First-principles data

rev-vdW-DF2 on r2SCAN+rVV10 geometries predicts that a single CO2 molecule on freestanding single-layer h-BN with a 13-atom pore of the three rings around one B, its 9 edge atoms each terminated by one H (remark: r2SCAN+rVV10 missed its lab check on the few such cases measured) has an adsorption energy E_ads in the physisorbed state (negative when bound) of -0.218 eV.
DD-r2SCAN gives the Ga-In pair (Ga_Si–In_Si) in silicon (net spin 1 μB at charge -1 and 0 μB at charge -2) (remark: the pair isn't bound at some charges; such values missed their lab check) a Franck–Condon relaxation energy in charge state -1 after a vertical transition from charge state -2 of 0.17 eV, a S_HR in charge state -1, from the geometry of charge state -2 of 7.3, an effective phonon energy at charge -1, -1/-2 configuration coordinate of 23 meV, a Franck–Condon relaxation energy in charge state -2 after a vertical transition from charge state -1 of 0.17 eV, a S_HR in charge state -2, from the geometry of charge state -1 of 6.8 and an effective phonon energy at charge -2, -1/-2 configuration coordinate of 26 meV.
r2SCAN+rVV10 on rev-vdW-DF2 geometries predicts that an ordered monolayer of the carboxylic acid C11H5F17O2 (R-COOH → RCOO* + H*, R = 1H,1H,2H,2H-perfluorodecyl, H* on a surface anion) on bare tetragonal SrTiO3(001), TiO2-ended (2.2 molecules per nm², 2 per cell) (remark: not checked against measurements) has a grafting energy per molecule from the vapour onto the ungrafted surface (favourable when negative) of -3.12 eV.
r²SCAN gives an O atom (neighbours In at 2.05 Å (which has 6 O), In at 2.10 Å (5 O), In at 2.10 Å (5 O); 2.07 Å from the defect) at an O vacancy (charge +2; the missing O was bonded to 3 In; nearest metals In at 1.8 Å, In at 2.4 Å, In at 2.5 Å, In at 3.2 Å and In at 3.3 Å) in amorphous In-Ga-Zn oxide (In:Ga:Zn = 10:1:1) (remark: not checked against measurements; a learned potential made the glass; without the cell's charged background, about 0.2 eV higher per unit of positive charge; with the core hole its sign may differ) an O 1s BE shift (initial state only) vs. mean O BE of the defect-free film of 0.50 eV and a ΔE_B(O 1s, initial state) with respect to the same site in the defect-free cell of 0.77 eV.
ωB97M-V/SMD//B3LYP-D4 gives the aqueous cleavage of the W-O bond of WO2(OH)-OWO2OH (a cluster model of WO3) by HF (no further explicit waters, etchant at 1 mol/L, a path on which the metal first binds the new group) (remark: this method missed its lab check; includes the metal's uptake of water; the metal may hold too few waters; forms with a further bridge, which can be much lower, were left out) an electronic energy of the entrance-channel complex relative to the separated-reactant asymptote of -30.0 kJ/mol, an electronic energy of TS1 (W–F bond formation and H transfer) relative to the separated reactants of -10.6 kJ/mol, an electronic energy ΔE of the intact-bond intermediate with a new non-aqua ligand on the metal, measured from the isolated reactants of -80.9 kJ/mol, an E_el(TS2, W–O cleavage) − E_el(separated reactants) of -35.9 kJ/mol and a ΔE_elec of the product complex vs. separated reactants of -35.4 kJ/mol.
PBEsol ΔSCF on r2SCAN geometries predicts that an O atom (bonded to 3 Al at 1.77 to 1.88 Å; 2.4 Å from the defect's centre; 3.7 Å into the amorphous Al2O3 from the electrode's outer plane) at an O vacancy (2.2 Å into the amorphous Al2O3 from the electrode's outer plane) in a stack of amorphous Al2O3 between TiN(001) electrodes (remark: atoms' shifts narrowly missed their lab check; one small model of the interface; the stack has a lower, rebuilt form; the shift's zero is unsure by a few tenths of an eV) has an O 1s CLS vs. the mean BE 3–5.5 Å from the metal in defect-free a-Al2O3 of 0.00 eV, an initial-state binding-energy shift ΔE_init of O 1s w.r.t. the site average in pristine a-Al2O3 at a distance of 3 to 5.5 Å from the metal of 0.37 eV and a final-state contribution to the O 1s core-level shift relative to the average line 3 to 5.5 Å from the metal in defect-free amorphous Al2O3 of -0.37 eV.
r2SCAN+rVV10 predicts that a single oxygen vacancy near the interface between (100)-oriented orthorhombic Hf0.5Zr0.5O2 and the amorphous Al2O3 beneath it (5.9 Å into the orthorhombic Hf0.5Zr0.5O2 from interface 1, total charge 0, reaction: among the atoms of the O vacancy + H2, a step that breaks Zr-H and Hf-H and forms Hf-H) (remark: one path at one site in one model; a more direct path may be much lower; a doubtful saddle; no saddle lies above both ends; not checked against measurements) has a transition-state energy relative to the isolated neutral site and gas-phase H2 of -0.46 eV.
rev-vdW-DF2 gives an ordered monolayer of the carboxylic acid C8H8O2 (R-COOH → RCOO* + H*, R = benzyl, H* on a surface anion) on pristine α-Al2O3(0001) (2.56 molecules per nm², 1 per cell) (remark: this kind of calculation missed its lab check; such changes were mostly too negative) a coating-induced vacuum level shift without band bending of -1.44 eV.
PBEsol ΔSCF on r2SCAN+rVV10 geometries predicts that a C atom (bonded to H and 2 C, and to 3 W of the surface) of intact adsorbed (benzene)(1,3-cyclohexadiene)ruthenium on pristine tungsten (110) substrate (coverage 0.88 per nm²) (remark: not checked against measurements; partly dissociated, with a bond stretched by over 18%) has a core-level C 1s binding-energy shift (relative to C bonded to H, 2 C and Ru in gaseous Ru(C6H6)(chd), a mean over 6 such atoms, after adding the adsorbate-free surface's work function) of -0.60 eV.
r²SCAN predicts that interstitial Pd (Pd_i) diffusion in dimolybdenum carbide (Pbcn) (axes a < c < b) has a net Bader charge of the Pd atom in the transition state of -0.41 e, a local magnetic moment on Pd in the transition state of 0 μB, a transition-state relaxation volume of 16.3 Å³, a d_min(Pd-C) at the TS of 2.33 Å and a d_min(Pd-Mo) at the TS of 2.35 Å.
HSE06-D3(BJ)//r2SCAN+rVV10 predicts that the etch step *Ta + *OH + HI(g) → *Ta-I + H2O(g) (HI turning OH into H2O) on amorphous Ta2O5 with 4.7 OH per nm² (at a site with one Ta that starts bonded to O at 1.86, O at 1.90, O at 1.93, O at 1.97, O at 2.16 and O at 2.17 Å, 1.27 nm² cell) (remark: one patch of a glass that a learned potential made; the saddle covers only a later part of the step; the surface is metastable, as it has a lower form) has a calculated E_gap (thin slab, incl. surface states, TS) of 3.52 eV.
r2SCAN on HSE06 geometries gives the Al-Ti pair (Al_Hf–Ti_Hf) in ferroelectric orthorhombic hafnium oxide (charge 0, spin 1/2, about C1 symmetry) (remark: a lower, rearranged state exists; the electron may be partly the host's own) an integrated spin density summed over all Al sites of -0.01 electrons, an integrated spin density summed over all Hf sites of -0.01 electrons, an integrated spin density summed over all O sites of 1.03 electrons and an integrated spin density summed over all Ti sites of -0.01 electrons.
HSE06 on r2SCAN geometries predicts that an O atom (bonded to 2 Ga and 1 Zn at 1.81 to 2.01 Å) in non-crystalline InGaZnO4 formed by cooling at 3 kelvin per picosecond (defect-free, quenched sample 6) (remark: such values missed their lab check; a learned potential made the glass) has a ¹⁷O quadrupole coupling constant (C_Q) of 5.39 MHz.
HSE gives Nb_Hf defect near the interface between amorphous HfO2 and the amorphous SiO2 beneath it (0.2 Å into the amorphous HfO2 from interface 2, at a site bonded to 7 O) (remark: one site in one model; shallow levels aren't counted; includes a wider rearrangement of the stack) a stable charge state q at E_F = E_V (amorphous HfO2) of 1 e and a thermodynamically stable charge state for E_F at the a-HfO2 CBM of -4 e.
r2SCAN+rVV10 gives the band of the bend of OH bonded to Al (the higher in wavenumber of 2 such; one mode per cell) at the reacting site before the step Al-O-H* + Hf(NMe2)4 → Al-O-Hf(NMe2)3* + HNMe2 (earlier: AlMe3 monomer binds at O-H and loses Me as CH4, then H2O replaces the grafted group's Me with OH, releasing CH4 (twice)) on hydroxylated α-cristobalite SiO2(101) (single silanols, 4.9 OH/nm²) (1.6 nm² cell) (remark: not checked against measurements; less sure, as it couples to atoms that were held) an infrared band strength per cell for out-of-plane polarisation of 0.1 km/mol.
DD-PBE0 on HSE06 geometries gives the Ti-Y pair (Ti_Al–Y_Al) in aluminum nitride (charge 0, spin 1/2, about Cs symmetry, nucleus: Ti with 4 N at 1.96 to 2.05 Å, part of the defect and with the most spin) (remark: transition-metal guests' couplings missed their lab check; much of the isotropic part may be the PAW potential's error; the orbital term is left out, and may be large) an isotropic hyperfine parameter a for ⁴⁷Ti of 34.1 MHz.
ωB97M-V/C-PCM//B3LYP-D4 gives the breaking of the silicon-silicon bond in SiH2(SiH3)-SiH3 (a molecular model of silicon) by HF under aqueous conditions (1 further explicit water, etchant at 1 mol/L, associative path) (remark: this method missed its lab check) a ΔG‡(25 °C, largest rise from reactants or any earlier minimum) of 176.1 kJ/mol and a log₁₀(k_TST/s⁻¹) per bond (25 °C, [etchant] = 1 M) of -18.1.
HSE06 on r2SCAN geometries gives an O atom (neighbours Zn at 1.90 Å (which has 4 O), Zn at 1.99 Å (5 O), In at 2.03 Å (4 O); 3.15 Å from the defect) at an O vacancy holding one H (charge +1; as H on metal; the missing O was bonded to 1 In and 2 Zn; nearest metals Zn at 1.8 Å, Zn at 1.9 Å, In at 2.4 Å, In at 3.4 Å and Zn at 3.5 Å) in amorphous In-Zn mixed oxide with a molar In-to-Zn ratio of 1:1 (remark: such values missed their lab check; a learned potential made the glass) a ¹⁷O quadrupole coupling constant (C_Q) of -3.60 MHz and an EFG asymmetry parameter η of 0.75.
transition-state theory on RPBE with r2SCAN+rVV10's prefactor gives a single Co adatom on the Cu(111) surface whose outermost layer is one-quarter Pb (remark: not checked against measurements; the added element's arrangement is assumed) a rate constant k_hop(25 °C) per path, easiest direction of 890 s⁻¹, a rate constant k_hop(100 °C) per path, easiest direction of 73000 s⁻¹, a rate constant k_hop(250 °C) per path, easiest direction of 1.1e+07 s⁻¹ and a rate constant k_hop(400 °C) per path, easiest direction of 1.8e+08 s⁻¹.
RPBE predicts that the (21-31) twin boundary in hcp Ru with Ge solute (one solute atom per 0.93 nm²) (remark: only its sign in r2SCAN was checked against measurements) has a ΔW_sep per solute atom (Rice-Wang), solute at the most stable site of either fracture surface, negative for embrittlement of -1.31 eV.
r2SCAN-D4/SMD//B3LYP-D4 predicts that H3O⁺-mediated hydrolysis of the Ge–O bond of GeH3-OH in water (3 further explicit waters, etchant at 1 mol/L, associative path) (remark: this method missed its lab check) has a Gibbs energy change ΔG for forming the prereaction complex from the separated reactants at 25 °C of 18.7 kJ/mol, a Gibbs energy of activation for TS1 measured from the separated reactants (Ge-O formation and H transfer, 25 °C) of 26.7 kJ/mol, a Gibbs energy of the addition intermediate at 25 °C measured from the isolated reactants of 25.4 kJ/mol, a Gibbs energy of the Ge–O cleavage/H-transfer transition state TS2 at 25 °C relative to the reactants at infinite separation of 29.4 kJ/mol and a ΔG of the product complex vs. separated reactants (25 °C) of 19.1 kJ/mol.
r2SCAN + one-dimensional multiphonon theory with HSE06 coupling gives the Zr-vacancy pair (Zr_Ga–V_O) in monoclinic gallium oxide (on the Ga site with 6 O neighbours at a mean 2.00 Å and the O site with 4 Ga neighbours at a mean 2.01 Å, net spin 1 μB at charge +2 and 0 μB at charge +1, in a metastable form at charge +2 and +1) (remark: one charge is never the lowest (negative U); the pair isn't bound at some charges; the host also self-traps holes; the repulsion is overstated; such values missed their lab check badly, and real capture can be far faster) a direct nonradiative multiphonon hole capture cross section at T = 300 K, initial charge state +1 of 2.5e-21 cm².
BEEF-vdW on rev-vdW-DF2 geometries gives an ordered monolayer of the alkyne C12H5F17 (R-C≡CH → RCC* + ½ H2, R = 1H,1H,2H,2H-perfluorodecyl) on pristine (0001) facet of Co (2.72 molecules per nm², 1 per cell) (remark: not checked against measurements) a grafting energy per molecule from the vapour onto the ungrafted surface (favourable when negative) of -2.29 eV and a work function of the surface without the monolayer of 5.14 eV.
r²SCAN predicts that O diffusion along the coincidence interface of Ru(0001) with Ti-terminated TiN(111) (matched at 16:13 surface cells, rotated by 13.9°, TiN strained by 0.3% and 0.3%) (remark: this method missed its lab check; an idealized interface) has an E(substitutional O) − E(most stable O state there) of 1.34 eV and an energy of the O interstitial relative to the lowest-energy O configuration there of 0.00 eV.